DFT results

formula  space group  functional  atomic volume [Å³ per atom]
HfZr2O  C2  r²SCAN  17.6
K3NbO2SSe  Cm  rMS-RPBEl  31.8
Zr2CoNi3Ge3 (zirconium cobalt nickel germanide)  Amm2  GGA-PBEsol  13.9
IrAsTe  Pca21  r²SCAN  19.9